crystal; system; theory; remark; host-core-aligned shift of the valence band maximum (VBM) with doping [eV]; unfolded weight at the valence band edge Ev [%]; Te-projected weight of the valence-band edge [%]; EC(doped) − EC(undoped) with the host cores aligned [eV]; CBM spectral weight [%]; atom-projected weight of Te at the conduction band edge EC [%]
heavily tellurium-doped BAs (F-43m, 2.3×10²¹ dopant atoms/cm³ on 6.25% of the arsenic sites); periodic neutral impurities, r2SCAN lattice of the undoped host, spin-orbit coupling neglected; r2SCAN; not checked against measurements; -0.102; 99; 4.3; -0.168; 99; 9.5